First-principles data

Compound  Space group  Case  Method  Remark  Calculated band gap Eg [eV]
PtCo2PdGe2  #38  pressure: 3 GPa  HSE12s  -  0.00
Sn2FeBa3O9  #164  uniaxial [11-20] strain of -0.8%  PBEsol+DMFT  -  0.00
Zr3TaSe8  P-3m1  -  LDA  -  0.00
FeTaTi2  #123  -  GGA-PBEsol  -  0.00
GeP2O6F2  #147  in the SnP2O6F2 lattice  r2SCAN+D3(BJ)  -  5.41
SnCr4S8  #216  noncoplanar tetrahedral spin state  LDA  doubtful: the gap is so narrow that the bands may be crossed or inverted  0.02
W2Co2NiRh  C2  +1.6% biaxial strain in the (001) plane  r2SCAN+SOC  -  0.00
PbCaBa  #129  -  HSE  -  0.61
SnGe4Se5  #12  uniaxial [100] strain of +0.5%  HSE  -  0.00
AlHf5C2  #187  -  HSE  -  0.00
HgIn4Te3  #47  -  r²SCAN  -  0.00
carbon dioxide (CO2)  #225  pressure: 4 GPa  LDA  -  0.00
CsSbN2  #227  pressure: 4 GPa  r2SCAN+D3(BJ)  -  1.10
Mn2La2O5  #55  [001], [010] shear strain component = +3%  HSE  -  0.00
ZnPbTe2  #156  in the HgZnTe2 lattice  r²SCAN  -  0.18
Hg4Cd3SSe6  #8  -  CAM-B3LYP  -  2.77